HfZr4C4P [I4/mmm, tetragonal] / SevenNet-l3i5 (machine-learned potential) / E_form -0.9 eV per atom
Zn5Sc3 [Cmmm, orthorhombic] / PET-OMAD-S (machine-learned potential) / E_form -0.3 eV per atom